First-principles data

PtIn2(110) (Fm-3m)/Rb2PtC2(11-20) (P-3m1) stack by r2SCAN+rVV10 -> shortest interatomic distance across the interface 2.54 Å, interface dipole potential 2.15 eV
Th(110) (Fm-3m)/ZnTe(110) (F-43m) stack by r2SCAN+rVV10 -> shortest interatomic distance across the interface 2.98 Å, interface dipole potential -1.14 eV